Computed values

We ran r²SCAN+rVV10 on the etch step (*Si)SiCl3 + HCl(g) → *SiH + SiCl4(g) (HCl breaking the last Si-Si back bond) on Si(111) with one H on each top Si atom (lateral cell area of 1.15 nm²) and found that its new Si–H bond length in the product is 1.50 angstrom.